Compound  Space group  System  Theory  Remark  Result
half-Heusler BiRhTi  -  valence-band holes  HSE06 + spin-orbit coupling  -  thermoelectric power (TEP) at 300 K with doping of 1e+18 per cubic centimetre 576 μV K⁻¹; thermoelectric power (TEP) at 300 K with doping of 1e+19 per cubic centimetre 379 μV K⁻¹; thermoelectric power (TEP) at 300 K with doping of 1e+20 per cubic centimetre 194 μV K⁻¹; thermoelectric power (TEP) at 300 K with doping of 1e+21 per cubic centimetre 66 μV K⁻¹
In6S7  P21/m  valence-band holes  r2SCAN + spin-orbit coupling  The undoped crystal's own electrons and holes change the coefficient by 10 μV/K or more up to 10¹⁸ per cm³ at 600 K and up to 10¹⁹ at 900 K, and the second set's often at heavier doping and lower temperature too. Those values, of which some even have their sign reversed, hang on the gap, and on giving electrons and holes the same relaxation time. r2SCAN usually makes a gap too narrow. HSE06 gives these bands a gap of 0.81 eV  thermoelectric power (TEP) at 300 K with doping of 1e+21 per cubic centimetre 17 μV K⁻¹
hexagonal GeSb4Te7  P-3m1  conduction electrons  r2SCAN + spin-orbit coupling  The undoped crystal's own electrons and holes change the coefficient by 10 μV/K or more up to 10¹⁸ per cm³ at 300 K, up to 10¹⁹ at 600 K and up to 10²⁰ at 900 K, and the second set's often at heavier doping and lower temperature too. Those values, of which some even have their sign reversed, hang on the gap, and on giving electrons and holes the same relaxation time. r2SCAN usually makes a gap too narrow. HSE06 gives these bands a gap of 0.10 eV  thermoelectric power (TEP) at 300 K with doping of 1e+21 per cubic centimetre -45 μV K⁻¹
Ti4AlN3  P63/mmc  valence-band holes  r2SCAN + spin-orbit coupling  The undoped crystal's own electrons and holes change the coefficient by 10 μV/K or more up to 10²¹ per cm³ at 300 K, up to 10²¹ at 600 K and up to 10²¹ at 900 K, and the second set's often at heavier doping and lower temperature too. Those values, of which some even have their sign reversed, hang on the overlap, and on giving electrons and holes the same relaxation time. r2SCAN can close a real gap. HSE06 gives these bands no gap  thermoelectric power (TEP) at 300 K with doping of 1e+18 per cubic centimetre -8 μV K⁻¹; thermoelectric power (TEP) at 300 K with doping of 1e+19 per cubic centimetre -7 μV K⁻¹; thermoelectric power (TEP) at 300 K with doping of 1e+20 per cubic centimetre -4 μV K⁻¹
Ni2BaS4  P21/m  valence-band holes  HSE06 + spin-orbit coupling  -  thermoelectric power (TEP) at 300 K with doping of 1e+18 per cubic centimetre 617 μV K⁻¹; thermoelectric power (TEP) at 300 K with doping of 1e+19 per cubic centimetre 419 μV K⁻¹; thermoelectric power (TEP) at 300 K with doping of 1e+20 per cubic centimetre 226 μV K⁻¹; thermoelectric power (TEP) at 300 K with doping of 1e+21 per cubic centimetre 77 μV K⁻¹
Hg2GeSiAs4  I-4  holes  HSE06 + spin-orbit coupling  -  thermoelectric power (TEP) at 300 K with doping of 1e+18 per cubic centimetre 290 μV K⁻¹; thermoelectric power (TEP) at 300 K with doping of 1e+19 per cubic centimetre 161 μV K⁻¹; thermoelectric power (TEP) at 300 K with doping of 1e+20 per cubic centimetre 85 μV K⁻¹; thermoelectric power (TEP) at 300 K with doping of 1e+21 per cubic centimetre 36 μV K⁻¹
GaInCu2Se4  I-42m  valence-band holes  HSE06 + spin-orbit coupling  -  thermoelectric power (TEP) at 300 K with doping of 1e+18 per cubic centimetre 489 μV K⁻¹; thermoelectric power (TEP) at 300 K with doping of 1e+19 per cubic centimetre 297 μV K⁻¹; thermoelectric power (TEP) at 300 K with doping of 1e+20 per cubic centimetre 134 μV K⁻¹; thermoelectric power (TEP) at 300 K with doping of 1e+21 per cubic centimetre 56 μV K⁻¹
CuLi3O3  P42/mnm  valence-band holes  HSE06 + spin-orbit coupling  The holes are so heavy that they may hop rather than move in bands, which the calculation assumes  thermoelectric power (TEP) at 300 K with doping of 1e+18 per cubic centimetre 799 μV K⁻¹; thermoelectric power (TEP) at 300 K with doping of 1e+19 per cubic centimetre 600 μV K⁻¹; thermoelectric power (TEP) at 300 K with doping of 1e+20 per cubic centimetre 402 μV K⁻¹; thermoelectric power (TEP) at 300 K with doping of 1e+21 per cubic centimetre 207 μV K⁻¹
Mg2Sr2P3  C2/m  conduction electrons  r2SCAN + spin-orbit coupling  The undoped crystal's own electrons and holes change the coefficient by 10 μV/K or more up to 10¹⁹ per cm³ at 900 K, and the second set's often at heavier doping and lower temperature too. Those values hang on the gap, and on giving electrons and holes the same relaxation time. r2SCAN usually makes a gap too narrow. HSE06 gives these bands a gap of 1.10 eV  thermoelectric power (TEP) at 300 K with doping of 1e+21 per cubic centimetre -9 μV K⁻¹
HgCuAgSiS4  I-4  valence-band holes  HSE06 + spin-orbit coupling  -  thermoelectric power (TEP) at 300 K with doping of 1e+18 per cubic centimetre 635 μV K⁻¹; thermoelectric power (TEP) at 300 K with doping of 1e+19 per cubic centimetre 439 μV K⁻¹; thermoelectric power (TEP) at 300 K with doping of 1e+20 per cubic centimetre 262 μV K⁻¹; thermoelectric power (TEP) at 300 K with doping of 1e+21 per cubic centimetre 121 μV K⁻¹
LaBi3S6  P21/m  electrons  r2SCAN + spin-orbit coupling  The undoped crystal's own electrons and holes change the coefficient by 10 μV/K or more up to 10¹⁸ per cm³ at 900 K, and the second set's often at heavier doping and lower temperature too. Those values hang on the gap, and on giving electrons and holes the same relaxation time. r2SCAN usually makes a gap too narrow. HSE06 gives these bands a gap of 1.32 eV  thermoelectric power (TEP) at 300 K with doping of 1e+21 per cubic centimetre -8 μV K⁻¹
SrSb2  P21/m  conduction electrons  r2SCAN + spin-orbit coupling  The undoped crystal's own electrons and holes change the coefficient by 10 μV/K or more up to 10¹⁹ per cm³ at 300 K, up to 10²⁰ at 600 K and up to 10²⁰ at 900 K, and the second set's often at heavier doping and lower temperature too. Those values hang on the gap, and on giving electrons and holes the same relaxation time. r2SCAN usually makes a gap too narrow  thermoelectric power (TEP) at 300 K with doping of 1e+18 per cubic centimetre -25 μV K⁻¹